Calculated properties

Within PBE, rhombohedral ordered Sc0.4In0.2Al0.4N (R-3m) (-1.2% biaxial strain in the (11-20) plane) is found to have a theoretical band gap of 0.87 eV.

Within PBE, rhombohedral ordered In0.5Ga0.5N (R-3m) is found to have a volume of 11.4 Å³/atom.

Within rev-vdW-DF2, half-Heusler TiNiSn (F-43m) is found to have a lowest optical phonon at the zone centre (negative if imaginary) of 215.9 cm⁻¹.

orthorhombic FeMgK2F6 (Cmmm) was studied in r²SCAN, where its net moment equals 0.40 μB/atom.

Within PBE, rock-salt CrN (Fm-3m) (remark: not the ground state) is found to have a density of 6.145 g/cm³, a mean distance to the nearest neighbour of 2.074 Å, a lattice constant a of 4.148 Å and a mean distance from the Cr site to its 6 nearest neighbours of 2.074 Å. Measurements on it find a density of 6.14 g/cm³ (fcc) and a = 4.149 Å (face centred cubic).

NaNdZr2O6 (Fm-3m) (at 20 GPa) was studied in PET-OMat-S (machine-learned potential), where its volume equals 12.8 Å³/atom.

Within r²SCAN+D3(BJ)-ATM, cubic MgTe (Fm-3m) (started as P3121) is found to have a bulk modulus of 52 GPa.

InGa7PAs7 (Cm) (+3% biaxial strain in the (001) plane) was studied in PBE, where its longest distance from P to its first shell of neighbours equals 2.503 Å and its strain normal to the (001) plane equals -1.757 %.

Pb2ZrSnO6 (R3m) was studied in r²SCAN, where its theoretical band gap equals 3.42 eV.

monoclinic YLa3O6 (Pm) (-1% biaxial strain in the (001) plane) was studied in SCAN, where its mean electron mass equals 1.21 m_e.

Within r²SCAN, orthorhombic CaBaOS (Cmcm) is found to have an energy of formation of -2.54 eV/atom.

InScAl2Sb4 (Pmm2) (on the lattice of InGaAl2Sb4) was studied in PBEsol, where its theoretical band gap equals 0.77 eV.

Within PBE, cubic Pt2Mn4C (Fd-3m) is found to have an energy of formation of 0.00 eV/atom.

Within rev-vdW-DF2, HfZrSe3Te (P3m1) (+1% biaxial strain in the (0001) plane) is found to have a density of states within about 0.2 eV of the Fermi level of 0.192 states/eV per atom.

monoclinic ordered W0.6Mo0.4 (C2/m) (+3% shear strain between [001] and [010]) was studied in PBE, where its theoretical band gap equals 0.00 eV.

Within PET-OMat-S (machine-learned potential), monoclinic ordered Sc0.5In0.25Al0.25N (C2/m) (+0.8% uniaxial strain along [100]) (remark: without LO-TO splitting) is found to have a top optical phonon of 629 cm-1.